DFT results

Within DFT (PBEsol), MnSe2 [P63/mmc] (remark: not the ground state) is found to have a theoretical bandgap energy of 0.0 eV.

VWIrPt [Pmmm] (on the lattice of VWIrNi) was studied in HSE12, where its theoretical bandgap energy equals 0.0 eV.

Na2InGaSe4 [I-4] (at 1 GPa) was studied in DFT (PBEsol) (remark: doubtful: it relaxed to a cell whose proportions differ from the given one's by over 8%), where its theoretical bandgap energy equals 1.5 eV.

Within HSE06 hybrid DFT, monoclinic La3N2Se [#12] is found to have a theoretical bandgap energy of 0.0 eV.